low-density a-InGaZnO₄ (ρ = 4.75 g/cm³), O atom (bonded to 2 In, 1 Ga and 1 Zn; 3.52 Å from the defect) at interstitial H (charge +1; as a hydroxyl; nearest metals Ga at 2.5 Å, In at 2.8 Å, In at 2.9 Å, In at 3.0 Å and In at 3.0 Å) by HSE06 on r2SCAN geometries (remark: such values missed their lab check; a learned potential made the glass; includes a lasting rearrangement of the glass) → quadrupole coupling C_Q of ¹⁷O -1.02 MHz